## rocksalt hafnium nitride
SCAN results
density of states within about 0.2 eV of the Fermi level: 0.294 states/eV per atom
mean Fermi velocity: 11.24 10⁵ m/s

## Al [Fm-3m]
PBEsol results
density of states within about 0.2 eV of the Fermi level: 0.391 states/eV per atom
mean Fermi velocity: 14.98 10⁵ m/s

## body-centered cubic strontium, -0.8% biaxial strain in the (001) plane
PBE results
density of states within about 0.2 eV of the Fermi level: 1.137 states/eV per atom

## ZnSn2S3 [P-3m1]
PBE results
remark: doubtful
density of states within about 0.2 eV of the Fermi level: 0.043 states/eV per atom

## fluorite-type nickel disilicide, -3% uniaxial strain along [001]
r2SCAN results
density of states within about 0.2 eV of the Fermi level: 0.267 states/eV per atom
mean Fermi velocity: 6.559 10⁵ m/s
energy relative to the unstrained cell: 3.817 meV/atom
uniaxial stress, positive in tension: -3.162 GPa

## AlInSeTe2 [R3m], on the lattice of InSbSeTe2
LDA results
density of states within about 0.2 eV of the Fermi level: 0.285 states/eV per atom

## hafnium diboride (HfB2) [P6/mmm], at 16 GPa
MS2 results
density of states within about 0.2 eV of the Fermi level: 0.086 states/eV per atom

## AlZn2Ni3 [P4/mmm], +2.4% uniaxial strain along [110]
LDA results
density of states within about 0.2 eV of the Fermi level: 0.538 states/eV per atom